DFT results

## dissociative electron ionisation of an isolated SF molecule (products: S, F⁺, 2 e⁻)
CCSD(T)//ωB97X-D3(BJ) results
remark: not checked against measurements
thermochemical threshold E<sub>th</sub>(0 K): 20.87 eV

## gas-phase electron–BF(OH)<sub>2</sub> collision process yielding the B(OH)<sub>2</sub>⁺ fragment ion, a neutral F atom and 2 free electrons
B2GP-PLYP-D3(BJ)//ωB97X-D3(BJ) results
remark: not checked against measurements
thermochemical threshold E<sub>th</sub>(0 K): 13.91 eV

## the gas-phase ion-pair formation e⁻ + GaH3(AsH3) → GaH2(AsH3)⁺ + H⁻ + e⁻
B2GP-PLYP-D3(BJ)//ωB97X-D3(BJ) results
remark: not checked against measurements
thermochemical threshold E<sub>th</sub>(0 K): 8.75 eV

## reaction CH<sub>3</sub>OO(g) + e⁻ → OCH<sub>3</sub>⁻(g) + O(g), parent molecule: methylperoxyl radical
ωB97M-V//ωB97X-D3(BJ) results
remark: not checked against measurements
thermochemical threshold E<sub>th</sub>(0 K): 1.16 eV

## gas-phase ion-pair dissociation e⁻ + AlF<sub>3</sub>(C<sub>2</sub>H<sub>4</sub>) → AlF<sub>2</sub>(C<sub>2</sub>H<sub>4</sub>)⁺ + F⁻ + e⁻
B2GP-PLYP-D3(BJ)//ωB97X-D3(BJ) results
remark: not checked against measurements
thermochemical threshold E<sub>th</sub>(0 K): 10.25 eV

## gas-phase dissociative ionization e⁻ + GeHMe2Cl → GeHMe2⁺ + Cl + 2 e⁻
PBE0-D3(BJ)//ωB97X-D3(BJ) results
remark: not checked against measurements
thermochemical threshold E<sub>th</sub>(0 K): 11.08 eV

## the gas-phase dissociative electron attachment e⁻ + IrO2H → IrO2 + H⁻
ωB97M-V//ωB97X-D3(BJ) results
remark: not checked against measurements
thermochemical threshold E<sub>th</sub>(0 K): 2.64 eV

## dissociative electron ionisation of an isolated HfClBr<sub>2</sub> molecule giving neutral HfClBr, Br⁺ and 2 outgoing electrons
B2GP-PLYP-D3(BJ)//ωB97X-D3(BJ) results
remark: not checked against measurements
thermochemical threshold E<sub>th</sub>(0 K): 16.23 eV

## gas-phase electron–ZrCl<sub>4</sub> collision process yielding the ZrCl<sub>3</sub>⁺ fragment ion, a neutral Cl atom and 2 free electrons
PBE0-D3(BJ)//ωB97X-D3(BJ) results
remark: not checked against measurements
thermochemical threshold E<sub>th</sub>(0 K): 12.68 eV

## dissociative electron ionisation of an isolated CH<sub>2</sub>(SiH<sub>3</sub>)<sub>2</sub> molecule giving neutral SiH<sub>3</sub>CH<sub>2</sub>SiH<sub>2</sub>, H⁺ and 2 outgoing electrons, parent molecule: 1,3-disilapropane
B2GP-PLYP-D3(BJ)//ωB97X-D3(BJ) results
remark: not checked against measurements
thermochemical threshold E<sub>th</sub>(0 K): 17.39 eV

## gas-phase dissociative electron attachment e⁻ + SeH(SiMe3) → SeH⁻ + SiMe3
B2GP-PLYP-D3(BJ)//ωB97X-D3(BJ) results
remark: not checked against measurements
thermochemical threshold E<sub>th</sub>(0 K): 1.45 eV

## the gas-phase dissociative ionization e⁻ + BHMeCl → BHCl⁺ + CH3 + 2 e⁻
B2GP-PLYP-D3(BJ)//ωB97X-D3(BJ) results
remark: not checked against measurements
thermochemical threshold E<sub>th</sub>(0 K): 11.95 eV

## the gas-phase dissociative electron attachment e⁻ + RhOF2 → RhOF + F⁻
ωB97M-V//ωB97X-D3(BJ) results
remark: not checked against measurements
thermochemical threshold E<sub>th</sub>(0 K): -0.17 eV

## gas-phase dissociative electron attachment e⁻ + Ta(NtBu)H2 → Ta(NtBu)H⁻ + H
ωB97M-V//ωB97X-D3(BJ) results
remark: not checked against measurements
thermochemical threshold E<sub>th</sub>(0 K): 2.24 eV

## the gas-phase dissociative electron attachment e⁻ + MoCl3 → MoCl2 + Cl⁻
B2GP-PLYP-D3(BJ)//ωB97X-D3(BJ) results
remark: not checked against measurements
thermochemical threshold E<sub>th</sub>(0 K): 0.48 eV

## reaction InOI(g) + e⁻ → InO⁻(g) + I(g)
B2GP-PLYP-D3(BJ)//ωB97X-D3(BJ) results
remark: not checked against measurements
thermochemical threshold E<sub>th</sub>(0 K): -0.02 eV

## gas-phase reaction e + SnCl<sub>4</sub>(OH<sub>2</sub>) → H<sub>2</sub>O⁺ + SnCl<sub>4</sub> + 2e
r2SCAN-D4//ωB97X-D3(BJ) results
remark: not checked against measurements
thermochemical threshold E<sub>th</sub>(0 K): 12.66 eV

## gas-phase reaction e + Co(CO)<sub>3</sub>(NO) → CO⁺ + Co(CO)<sub>2</sub>(NO) + 2e
B2GP-PLYP-D3(BJ)//ωB97X-D3(BJ) results
remark: not checked against measurements
thermochemical threshold E<sub>th</sub>(0 K): 15.67 eV

## the gas-phase dissociative electron attachment e⁻ + LaCl3(AsH3) → LaCl2(AsH3)⁻ + Cl
CCSD(T)//ωB97X-D3(BJ) results
remark: not checked against measurements; a ground state's spin is unsure
thermochemical threshold E<sub>th</sub>(0 K): 4.35 eV

## the gas-phase ion-pair formation e⁻ + BMeBr2 → BBr2⁺ + CH3⁻ + e⁻
PBE0-D3(BJ)//ωB97X-D3(BJ) results
remark: not checked against measurements
thermochemical threshold E<sub>th</sub>(0 K): 11.65 eV

## dissociative electron attachment to gas-phase SnI producing Sn⁻ and I
B2GP-PLYP-D3(BJ)//ωB97X-D3(BJ) results
remark: not checked against measurements
thermochemical threshold E<sub>th</sub>(0 K): 1.71 eV

## gas-phase ion-pair formation e⁻ + SnCl3(OiPr) → SnCl2(OiPr)⁺ + Cl⁻ + e⁻
PBE0-D3(BJ)//ωB97X-D3(BJ) results
remark: not checked against measurements
thermochemical threshold E<sub>th</sub>(0 K): 8.08 eV

## dissociative electron ionisation of an isolated ZrF<sub>4</sub>(C<sub>2</sub>H<sub>4</sub>) molecule giving neutral ZrF<sub>3</sub>(C<sub>2</sub>H<sub>4</sub>), F⁺ and 2 outgoing electrons
ωB97M-V//ωB97X-D3(BJ) results
remark: not checked against measurements
thermochemical threshold E<sub>th</sub>(0 K): 23.46 eV

## dissociative electron ionisation of an isolated GaCl(OH) molecule giving neutral Ga(OH), Cl⁺ and 2 outgoing electrons
r2SCAN-D4//ωB97X-D3(BJ) results
remark: not checked against measurements
thermochemical threshold E<sub>th</sub>(0 K): 15.39 eV